Cu5 Mg1, thin (110)-oriented layer, roughly 10 Å in thickness, a {311} face of the cubic parent, outermost copper substituted with silver; DFT (PBEsol); mean distance to the closest neighbouring atom 2.492 angstrom; out-of-plane distance between the outermost atoms 9.531 angstrom; nearest-neighbour distance from a substitution site to the rest of the slab 2.520 angstrom
Hg1 Te2 Zn1 (space group P3m1); DFT (PBEsol); C44 14.78 GPa; Poisson's ratio (Voigt–Reuss–Hill average) 0.329; polycrystalline longitudinal elastic wave velocity v_l 3.117 km/s; transverse acoustic velocity v_T in polycrystalline form 1.573 km/s; elastic Debye temperature θ_D 166.8 K
Ge5 Sn3 (space group Pmm2), neutral Ge vacancy (site 1 of 3), tin-rich, 32 atoms/cell; r2SCAN meta-GGA; ΔE_f 2.22 eV
(1 0 0)-oriented Ag1 Cu2 Mg1 surface (space group I4/mmm), 7.7 Å thick; DFT (PBEsol); surface energy 1.24 J m⁻²
(0 0 1)-oriented O6 V2 W1 surface (space group P42/mnm), 4.3 Å thick; r2SCAN meta-GGA; net spin moment 0.44 Bohr magnetons per atom
Zn2Sn2AsSb3 (space group C2), Se substituting for Sb (site 1 of 2), 1 in 12; r2SCAN meta-GGA (remark: doubtful); substitution energy -0.19 eV
(0 0 1)-oriented CrB-type manganese monoboride surface, 13.2 Å thick; DFT-LDA (remark: doubtful: it includes the strain energy of another functional's geometry); surface energy 3.75 J m⁻²
P1 Pd1 Ti1 (space group Pnma); r2SCAN meta-GGA; density of states N(E) averaged over approximately E_F ± 0.4 eV 0.687 states/eV per atom
cobaltous chromate (CoCrO4) (space group C2/c), Nb replacing Cr, sublattice concentration 1/6; r2SCAN meta-GGA; total magnetization of the cell 19 Bohr magnetons; largest single-site spin moment (m_max) 2.707 Bohr magnetons
(1 1 0)-oriented In5 S7 surface (space group C2/m), 10.8 Å thick; r2SCAN meta-GGA; mean distance to the closest neighbouring atom 2.502 angstrom; separation of the film's two opposite outermost atomic planes 9.937 angstrom; shortest interatomic distance 2.387 angstrom
Ca2 Mg1 S3 (space group P-3m1); HSE06 hybrid DFT; a 3.912 angstrom; unit-cell parameter c 9.583 angstrom; density 2.624 g/cm3; mean distance to the closest neighbouring atom 2.742 angstrom; shortest interatomic distance 2.671 angstrom
MgSc5Pt4 (space group P4/mmm), (110) surface, 9.4 Å film; HSE06 hybrid DFT; work function Φ 3.67 eV
B1 La2 Pd4 Pt2 (space group I4/mmm), Ni replacing Pt, sublattice concentration 1/8; TASK; density of states N(E) averaged over approximately E_F ± 0.4 eV 0.315 states/eV per atom
BaReF6 (space group R-3m); SevenNet-0 (machine-learned potential); cell volume per atom 15.5 Å³/atom
CdO (space group P63/mmc), (0001) surface, 9.5 Å film; r2SCAN meta-GGA; ionization energy 5.45 eV
Pt2 Te3 (space group R-3c), Sb replacing Pt, sublattice concentration 1/12; r2SCAN meta-GGA; density of states N(E) averaged over approximately E_F ± 0.4 eV 0.494 states/eV per atom